DFT results

| formula | symmetry | case | theory | result |
|---|---|---|---|---|
| Ca2Si3O8 | C2/m, no. 12 | -0.5% biaxial strain in the (001) plane | GGA-PBEsol | calculated minimum direct energy gap 4.803 eV |
| Al6CuIr | P-6m2, no. 187 | - | LAK | near-Fermi-level density of states (DOS, window half-width ≈ 0.2 eV) 0.300 states/eV per atom |
| HgPb3S4 | Pmm2, no. 25 | - | r²SCAN | lattice parameter a 4.230 Å; unit-cell parameter b 11.65 Å; unit-cell parameter c 4.213 Å; D_calc 7.600 g cm⁻³; average nearest-neighbour interatomic distance 2.784 Å |
| BaAu2AlSn | P4/nmm | at 1 GPa | GGA-PBEsol | near-Fermi-level density of states (DOS, window half-width ≈ 0.2 eV) 0.561 states/eV per atom |